Calculated properties

r²SCAN+rVV10 run on hexafluorobutadiene (C4F6) adsorbate on a pristine Pd(111) surface, undissociated, 0.95 molecules/nm² finished: net Bader charge on the adsorbate = -0.40 e, work function change on adsorption = 0.47 eV
r²SCAN+rVV10 run on clean β-Si3N4(0001) surface, Cl atom (bonded to Si of the surface; one of 2 alike) of reacted Cl2 (split into 2 × Cl (on Si)), coverage 0.67 × 10¹⁴ cm⁻² (remark: the surface is metastable, as it has a lower form; other products may be lower) finished: bond length Cl-Si (to the surface) = 2.01 Å, height above the adsorbate-free surface's top heavy atom = 1.5 Å
transition-state theory on r²SCAN+rVV10 with PBEsol's prefactor run on Pt monomer on Ir(110) (remark: this method missed its lab check on barriers; the program warned about an electronic state; the slab's magnetism may be an artefact; the prefactor is assumed, and may be tenfold off) finished: rate per path of exchange with a surface atom (25 °C) = 1.3e-08 s⁻¹, rate per path of exchange with a surface atom (100 °C) = 0.00014 s⁻¹, rate per path of exchange with a surface atom (250 °C) = 5.4 s⁻¹, rate per path of exchange with a surface atom (400 °C) = 1900 s⁻¹
r²SCAN on HSE06 geometries run on anatase TiO2 (I41/amd, No. 141), Mg-N pair (Mg(Ti)–N(O)), charge 0, spin 1/2, about Cs symmetry, nucleus: Mg with 5 O at 1.95 to 2.09 Å, part of the defect, 2.71 Å from the atom with the most spin finished: quadrupole coupling eQVzz/h of ²⁵Mg = 10.3 MHz, net spin on the atom (in its Voronoi cell) = -0.001 electrons
PBEsol at r²SCAN's lattice run on AlAs, C-vacancy pair (C(As)–V(As)), charge 0, Cs symmetry, local vibrational mode: the 2nd highest of 11 found about its light atoms (remark: the defect has a further local mode, which wasn't calculated) finished: harmonic wavenumber (64-site cell, one k-point) = 605 cm-1
RPBE on r²SCAN geometries run on BN, lattice N atom given an initial recoil energy, h-BN structure, bonded to 3 B, 192-atom cell, 0 K, r2SCAN+rVV10 lattice parameters, PKA direction [0.16 -1 0.84 0.47] in four-index notation, 60° off-bond, 1.0 Å impact parameter on the N atom 4.2 Å ahead, individual trajectory, recoil energy 24.8 eV (remark: not checked against measurements) finished: energy stored in the relaxed damage = 10.24 eV
rev-vdW-DF2 run on Mo((CH3)3CN)2(N(CH3)2)2 adsorbed on Mo(321) precovered with 5.4 CO per nm², 1.67 nm² surface supercell finished: shortest bond from adsorbate Mo to surface Mo = 2.54 Å, shortest bond from adsorbate N to surface Mo = 2.04 Å, longest C-C bond length within the adsorbate = 1.54 Å, longest Mo-N bond length within the adsorbate = 2.21 Å, longest C-N bond length within the adsorbate = 1.52 Å
r²SCAN on r²SCAN+rVV10 geometries run on ZrSiO4 with an amorphous structure, reaction Zr-O + NH3 → Zr-NH2 + H-O of one molecule with one Zr-O bond, minimum over the sampled bonds of this type (remark: the same calculation in r2SCAN+rVV10 missed its lab check on reaction energies; a learned potential made the glass; the search is unsure in glasses with a metal; the attacked bond doesn't fully break) finished: reaction energy (from the free gas and the empty glass, negative if favourable) = -0.47 eV
binary-encounter-Bethe (BEB) theory on G0W0 levels//ωB97X-D3(BJ) run on gaseous CoMe(CO)3, name: tricarbonyl(methyl)cobalt (remark: not checked against measurements; a ground state's spin is unsure) finished: total electron-impact ionization cross section at 8 eV = 0.0192 Å², total electron-impact ionization cross section at 10 eV = 0.381 Å², total electron-impact ionization cross section at 12 eV = 1.00 Å², total electron-impact ionization cross section at 15 eV = 2.04 Å², total electron-impact ionization cross section at 20 eV = 4.82 Å², total electron-impact ionization cross section at 30 eV = 9.77 Å²
HSE06 hybrid DFT run on HfZrO4 (Pc), W on Hf's site next to interstitial O, polar orthorhombic phase, Hf and Zr in alternate (001) planes, charge +1, spin 1/2, about C1 symmetry, nucleus: O with 1 W at 1.91 Å, 1 O at 1.97 Å, 1 Hf at 2.18 Å and 1 Zr at 2.46 Å, part of the defect, 1.97 Å from the atom with the most spin (remark: this charge is never the stable one) finished: isotropic ¹⁷O hyperfine coupling a = -70.1 MHz, axial ¹⁷O hyperfine coupling b (A∥ = a + 2b) = -59.8 MHz, net spin on the atom (in its Voronoi cell) = 0.358 electrons, net s spin on the atom (in its PAW sphere) = 0.011 electrons, net p spin on the atom (in its PAW sphere) = 0.313 electrons
r2SCAN meta-GGA run on AlN, Mg-Si pair (Mg(Al)–Si(Al)), charge 0, C1 symmetry, atom: the defect's Si, with 4 N as neighbours finished: single-atom (Einstein) wavenumber (stiffest axis, with all other atoms held) = 588 cm-1, single-atom (Einstein) wavenumber (middle axis, with all other atoms held) = 541 cm-1, single-atom (Einstein) wavenumber (softest axis, with all other atoms held) = 528 cm-1
B3LYP-D4/C-PCM run on the second transition state in the aqueous cleavage of the In-P bond of In(OH)2(H2O)-PH2 (a cluster model of InP) by OH⁻, 6 further explicit waters, etchant at 1 mol/L, hydrolysis; at this point: H transfer finished: In-P distance (bond to the leaving group) = 4.500 Å, magnitude of the imaginary frequency = 1203 cm-1